Computed values

When MgGeSb2 [I-42d] is calculated with r2SCAN+rVV10, the mean Bader atomic volume of magnesium is 8.2 Å³, the mean Bader atomic volume of germanium is 24.5 Å³ and the mean Bader atomic volume of antimony is 45.7 Å³.
When TaWO$_6$ [Fm-3m] is calculated with DFT-r2SCAN, the net spin moment is 0.12 μB/atom.
We ran DFT-r2SCAN on CaPdTe [P-6m2] and found that its minimum Pd–Te interatomic distance is 2.63 Å and its minimum Ca–Pd interatomic distance is 3.33 Å.
We ran DFT-r2SCAN on Sc$_2$CrRu$_3$ [P6$_3$/mmc] (remark: With all its spins parallel, the crystal lies 114 meV per spin above this order in r2SCAN, which is far more than in the model. So its spins don't follow the model, and none of these values can be relied on) and found that its mean combined spin moment of each Cr atom and the polarization it induces is 6.35 Bohr magnetons.
When Li$_2$TaNbRu$_2$Ge$_2$ [P-4m2] is calculated with r2SCAN shifted to the HSE06 gap, the calculated absorption onset relative to the band gap is 1.02 eV, the direct optical absorption onset E$_{onset}$ at 10 μm⁻¹ is 2.08 eV, the optical absorption coefficient for vertical transitions at a wavelength of 589 nm is 13 per μm and the ideal solar cell efficiency for a 0.5 μm thick absorber with direct absorption only is 8.8 %.
We ran DFT-HSE06 on Sr$_2$ScInTe$_5$ [Cmc2$_1$] and found that its calculated lowest direct bandgap is 1.61 eV, its calculated band gap with SOC is 1.28 eV and its calculated minimum vertical band gap in the presence of SOC is 1.38 eV.
We ran r2SCAN+rVV10 on K3Pr2DyTe6 [No. 12] and found that its mean Bader atomic volume of potassium is 22.3 Å³, its mean Bader atomic volume of praseodymium is 22.3 Å³, its mean Bader atomic volume of dysprosium is 18.2 Å³ and its mean Bader atomic volume of tellurium is 51.5 Å³.
We ran r2SCAN+rVV10 on TlErP2Se6 [P21] and found that its EFG V$_{zz}$ (Tl) is 4.87 ×10²¹ V/m² and its η of the EFG at Tl is 0.20.
When Sr$_2$YAg [P4mm] is calculated with DFT-r2SCAN, the occupation n_4d per Y atom is 2.2, the occupied Y 4d band centre relative to E$_F$ is -1.12 eV, the occupation n_4d per Ag atom is 9.8 and the occupied Ag 4d band centre relative to E$_F$ is -5.04 eV.
When C$_6$H$_4$O$_2$NCl [P-1] is calculated with r2SCAN + SOC, the valence-band spin-splitting energy is 0.00 meV, the coefficient α of the SOC-induced valence-band spin splitting is 0.00 eV Å, the conduction-band spin splitting Δ$_c$ is 0.00 meV and the spin-splitting parameter α of the conduction band is 0.00 eV Å.
We ran DFT-HSE06 on TiF$_4$ [C2/c] and found that its calculated lowest direct bandgap is 7.32 eV and its calculated band gap with SOC is 7.24 eV.
When Cr4SnGeC2 [P-6m2] is calculated with DFT-r2SCAN, the average Bader charge of Cr is 1.09 e, the average Bader charge of Sn is -0.49 e, the average Bader charge of Ge is -0.64 e and the average Bader charge of C is -1.61 e.